[PBEsol on rescaled r2SCAN geometries] tetragonal TaAs [No. 109], unsupported (100) film with a thickness of 1.21 nm, made, 7-atomic-layer-thick film (remark: functionals differ widely on its moments): density of states at the Fermi level = 0.469 states/(eV atom)
[PBEsol] orthorhombic IrSi [No. 62], randomly distributed Si vacancies, 12.0 defects per 100 lattice sites, i.e. 24% of the Si sublattice (remark: a cell changed shape, which a film might not allow): density of states at the Fermi level = 0.40 states/(eV atom)
[PBEsol] TiAl [P4/mmm], randomly placed Ti vacancies, 5.9 per 100 lattice sites, or 12% of the Ti sites (remark: a cell changed shape, which a film might not allow): density of states at the Fermi level = 0.89 states/(eV atom)
[r2SCAN] cubic Al [No. 225], suspended 2.35 nm diameter [100]-oriented nanowire, 109 atoms/cell: density of states at the Fermi level = 0.408 states/(eV atom)
[r2SCAN on PBEsol geometries] cubic AlRu [No. 221], randomly distributed substitutional S on Al sites, 11.8 defects per 100 lattice sites, i.e. 24% of the Al sublattice: density of states at the Fermi level = 0.28 states/(eV atom)
[r2SCAN] Mo3Si [Pm-3n], free-standing 0.46 nm thick (111) film, 7 atomic layers, both faces Si-terminated: density of states at the Fermi level = 0.832 states/(eV atom)
[r2SCAN on PBEsol geometries] Al3V [I4/mmm], antisite disorder, D022 structure, long-range order parameter 0.75, where 1 is ordered and 0 random (remark: run without spin, though such a defect may be magnetic): density of states at the Fermi level = 0.42 states/(eV atom), ΔE per atom with respect to the ideal crystal = 0.125 eV/atom
[r2SCAN on PBEsol geometries] cubic AlLi [No. 227], randomly distributed substitutional Al on Li sites, 6.2 defects per 100 lattice sites, i.e. 12% of the Li sublattice (remark: a cell changed shape, which a film might not allow): density of states at the Fermi level = 0.25 states/(eV atom)
[r2SCAN] cubic Mo [No. 229], unsupported (110) film with a thickness of 0.67 nm, made, 3-atomic-layer-thick film: density of states at the Fermi level = 0.855 states/(eV atom)
[r2SCAN] cubic RhSi [No. 198], suspended 1.04 nm diameter [111]-oriented nanowire, 54-atom Rh27Si27 repeat unit (remark: partly reconstructed from the ideal cut): density of states at the Fermi level = 0.518 states/(eV atom)
[PBEsol] tetragonal WSi2 [No. 139], randomly distributed substitutional Ge on Si sites, 5.8 defects per 100 lattice sites, i.e. 9% of the Si sublattice: density of states at the Fermi level = 0.096 states/(eV atom)
[PBEsol] Ti3Al [P63/mmc], randomly placed Al atoms on Ti sites, 6.2 per 100 lattice sites, or 8% of the Ti sites: density of states at the Fermi level = 0.73 states/(eV atom)
[r2SCAN] Ir [Fm-3m], free-standing 0.63 nm diameter [110] nanowire, 6 atoms per repeat (remark: the relaxation wasn't fully converged; magnetic here, unlike the bulk, perhaps spuriously; functionals differ widely on its moments): density of states at the Fermi level = 1.10 states/(eV atom)
[LDA on PBEsol geometries] amorphous phase of ZrSi, melt-and-quench method (remark: a learned potential made the glass): N(EF) = 0.54 states/(eV atom), energy above the Cmcm crystal = 0.340 eV/atom
[r2SCAN] orthorhombic NiSi [No. 62], unsupported (001) film with a thickness of 1.11 nm, made, slab of 16 atomic layers cleaved to leave Si 0.59 Å above the underlying Ni plane on each face: density of states at the Fermi level = 0.378 states/(eV atom)
[RPBE on rescaled r2SCAN geometries] cubic ZrN [No. 225], suspended 0.81 nm diameter [110]-oriented nanowire, 14-atom Zr7N7 repeat unit: density of states at the Fermi level = 0.360 states/(eV atom)
[LDA on PBEsol geometries] cubic AlRh [No. 221], randomly distributed Rh vacancies, 6.1 defects per 100 lattice sites, i.e. 12% of the Rh sublattice: density of states at the Fermi level = 0.25 states/(eV atom)
[RPBE on rescaled r2SCAN geometries] hexagonal Ru [No. 194], unsupported (10-10) film with a thickness of 0.7 nm, made, 6-atomic-layer slab, Ru-terminated on both sides with an unrelaxed first interlayer spacing of 0.78 Å (remark: functionals differ widely on its moments): density of states at the Fermi level = 1.66 states/(eV atom)
[r2SCAN] cubic AlNi [No. 221], unsupported (111) film with a thickness of 1.07 nm, made, 13 atomic planes, Al termination on each side, ordered O adsorption on the top surface at 7.1 atoms nm⁻²: density of states at the Fermi energy per conductor atom = 0.250 states/(eV atom)
[r2SCAN] orthorhombic PtSi [No. 62], unsupported (100) film with a thickness of 0.56 nm, made, slab of 8 atomic layers cleaved to leave Si 0.96 Å above the underlying Pt plane on each face: density of states at the Fermi level = 0.610 states/(eV atom)
[RPBE on rescaled r2SCAN geometries] Ni2Si [Pnma], free-standing 0.49 nm thick (100) film, 12 atomic layers, both faces Ni-terminated and cut 0.63 Å above the next Ni layer: density of states at the Fermi level = 0.834 states/(eV atom)
[PBEsol on rescaled r2SCAN geometries] hexagonal WC [No. 187], unsupported (0001) film with a thickness of 2.41 nm, made, 17-atomic-layer slab with two W-terminated surfaces: density of states at the Fermi level = 0.166 states/(eV atom)
[RPBE on rescaled r2SCAN geometries] cubic Rh [No. 225], unsupported (111) film with a thickness of 1.1 nm, made, slab of 5 atomic layers, ordered H adlayer (8 atoms/nm²) on the top surface (remark: functionals differ widely on its moments): density of states at the Fermi energy per conductor atom = 1.63 states/(eV atom)
[PBEsol on rescaled r2SCAN geometries] TiSi [Pnma], free-standing 0.45 nm diameter [010] nanowire, 4 atoms per repeat, as Ti2Si2 (remark: a lower magnetic state may have been missed): density of states at the Fermi level = 0.595 states/(eV atom)
[r2SCAN on PBEsol geometries] Os2Al3 [I4/mmm], antisite disorder, long-range order parameter 0.00, where 1 is ordered and 0 random, begun with parallel moments (remark: the lattice partly rebuilt itself on relaxing; a cell changed shape, which a film might not allow; this functional tends to overestimate metals' moments): density of states at the Fermi level = 0.40 states/(eV atom), ΔE per atom with respect to the ideal crystal = 0.345 eV/atom
[PBEsol] cubic TaN [No. 225], randomly distributed substitutional C on N sites, 5.8 defects per 100 lattice sites, i.e. 12% of the N sublattice (remark: the perfect host distorts too): density of states at the Fermi level = 0.32 states/(eV atom)
[r2SCAN on PBEsol geometries] cubic CoSi [No. 198], randomly distributed substitutional Co on Si sites, starting from ferromagnetic order, with defects on 12% of silicon positions, or 6.2 out of 100 sites in the crystal (remark: this functional tends to overestimate metals' moments): density of states at the Fermi level = 0.44 states/(eV atom)
[PBEsol] amorphous Al3Sc, melt-quenched (remark: a learned potential made the glass): N(EF) = 0.55 states/(eV atom), energy above the Pm-3m crystal = 0.245 eV/atom
[LDA on PBEsol geometries] Al5Mo [R-3c], randomly placed Al atoms on Mo sites, 6.2 per 100 lattice sites, or 38% of the Mo sites: density of states at the Fermi level = 0.39 states/(eV atom)
[r2SCAN on PBEsol geometries] tetragonal Al3Ru2 [No. 139], randomly distributed O interstitials, defect-to-lattice-site ratio 6.0:100 (remark: a cell changed shape, which a film might not allow): density of states at the Fermi level = 0.26 states/(eV atom)
[LDA on PBEsol geometries] orthorhombic HfSi2 [No. 63], randomly distributed substitutional Si on Hf sites, 5.9 defects per 100 lattice sites, i.e. 18% of the Hf sublattice (remark: many defects may have changed form on relaxing): density of states at the Fermi level = 0.23 states/(eV atom)
[PBEsol] tetragonal TaAl3 [No. 139], chemical (antisite) disorder, DO22 structure, LRO = 0.00, vs. 1 when fully ordered and 0 for random site occupancy (remark: a cell changed shape, which a film might not allow): density of states at the Fermi level = 0.48 states/(eV atom), ΔE per atom with respect to the ideal crystal = 0.210 eV/atom